Simulation summary

Q: What does LAK on r²SCAN geometries give for an O atom (bonded to 1 In, 1 Ga and 1 Zn; 3.32 Å from the defect) at interstitial H (charge -1; as H on metal; nearest metals In at 1.9 Å, In at 2.0 Å, In at 3.6 Å, In at 3.7 Å and In at 3.7 Å) in reduced-density amorphous InGaZnO4 (ρ = 5.53 g cm⁻³) (remark: such values missed their lab check; a learned potential made the glass; usually not the lowest form at this charge)?
A: The ¹⁷O C_Q is -5.15 MHz.

Task: estimate the DFT-r2SCAN result for an O atom (bonded to 4 In; 3.90 Å from the defect) at an O vacancy (charge +2; the missing O was bonded to 2 In and 2 Zn; nearest metals Zn at 2.1 Å, In at 2.4 Å, In at 2.5 Å, Zn at 2.5 Å and In at 3.2 Å) in amorphous InGaZnO_x (In/Ga/Zn molar ratio 3/1/2) (remark: such values missed their lab check; a learned potential made the glass).
Answer: ¹⁷O C_Q -3.11 MHz and quadrupole asymmetry parameter η 0.75